Computed values

| formula | space group | theory | result |
|---|---|---|---|
| GeVTe₄ | No. 36 | r2SCAN+rVV10 | calculated smallest direct gap 0.50 eV; calculated fundamental gap including spin–orbit effects 0.40 eV |
| C₁₂H₃₀Cl₂N₂NiO₆ | No. 2 | HSE06 | calculated smallest direct gap 5.98 eV |
| 3R-TaS2 | R3m | HSE06 | calculated smallest direct gap 0.55 eV |
| Na₅TiCl₈ | No. 65 | HSE06 | calculated smallest direct gap 2.85 eV |
| Cs2PdTeO6 | P-3m1 | HSE06 | calculated smallest direct gap 4.03 eV; calculated fundamental gap including spin–orbit effects 3.77 eV; calculated minimum vertical band gap in the presence of SOC 4.02 eV |
| Zn₂Cr₂O₇ | No. 15 | HSE06 | calculated smallest direct gap 1.61 eV |
| ZnCrAs₂O₇ | No. 14 | r2SCAN+U | calculated smallest direct gap 0.99 eV |
| SiPN₃ | No. 4 | HSE06 | calculated smallest direct gap 5.88 eV; calculated fundamental gap including spin–orbit effects 5.77 eV |